formula  space group  system  functional  energy relative to the WC-type phase [meV atom⁻¹]
molybdenum monophosphide  P63/mmc  started as P63/mmc  PET-MAD-S 1.6 (machine-learned potential)  7.20